Simulation summary

At the PET-OMAD-S (machine-learned potential) level, MgCdSTe [P3m1] (+1% biaxial strain in the (0001) plane) shows a cell volume per atom of 28.8 Å3/atom.